monoclinic ScB3N4 [Pm, no. 6] | sX-LDA | computed minimum vertical band gap: 1.889 eV
LiScPtSi [F-43m] | LDA (VWN) | computed bandgap energy: 1.2 eV
monoclinic AgHgPO4 [Pc, no. 7] | r2SCAN meta-GGA (remark: without LO-TO splitting) | ω_max(Γ): 1060 cm^-1
hexagonal CaScGa [P63/mmc, no. 194] | PET-OMat-S (machine-learned potential) | bulk modulus B: 45 GPa
trigonal SrIrRhO6 [P312, no. 149] | DFT-LDA (remark: doubtful; without LO-TO splitting) | ω_max(Γ): 693 cm^-1
tetragonal B4PAsSb2 [I-42m, no. 121] | r2SCAN meta-GGA | computed minimum vertical band gap: 0.917 eV
tetragonal BeZnTe2 [P-4m2, no. 115], [001] axis strained uniaxially by +1.5% | DFT (PBEsol) | strain energy: 0.915 meV per atom | uniaxial normal stress (compression negative): 0.894 GPa
tetragonal CdLaZnIn2 [I4mm, no. 107] | r2SCAN meta-GGA | cell volume per atom: 24 Å3/atom